Crystal	Symmetry	lab value	Method	ΔEf [eV atom⁻¹]
NaY2F7	R-3m	-	r²SCAN	-4.14
MgCd2ZnTe4	I-4	-	HSE06	-0.71
ErRh2CuB	P4/mmm	-	r²SCAN	-0.66
ReGe2	C2/m	ReGe2 (phase not stated): formation enthalpy -8.37 kJ/mol (vapor-tension measurements)	r²SCAN	0.03
MnPdO4	P2/m	-	r²SCAN	-1.20
Al5As3Se3	Pmm2	-	r²SCAN	-0.79
ZrTiCo	Imma	-	PBEsol	-0.32
MgAuZn	Cmcm	-	r²SCAN	-0.42